Calculations on a substitutional Si impurity at the Al site (Si_{Al}) (site 1 of 2) in dialuminium titanium pentaoxide (Al2TiO5) (space group Cmc21) (1 in 12) with PBEsol+DMFT yield a largest paramagnetic-state d-shell local moment at long times of 0.944 μ_B and a largest instantaneous d-shell moment m_inst of 1.397 μ_B.
Calculations on the (110) surface of TiMoC (space group I41md) (7.5 Å film) with DFT-HSE06 (remark: doubtful: it includes the strain energy of another functional's geometry) yield a specific surface energy of 3.01 J/m^2.
With TASK, we obtain for Mg2CoAs2O8 (space group P-1) a calculated band gap of 1.71 eV.
Calculations on ordered NiSe0.5S1.5 (space group P-3m1) with MS1 yield a calculated band gap of 0.00 eV.